Computed values

At the PBE level, the (10-10) surface of wurtzite CdSe (P63mc) (7.5 Å film) shows an electron affinity χ of 4.26 eV. As measured, CdSe (hexagonal, P63mc) has an electron affinity of 4.95 eV.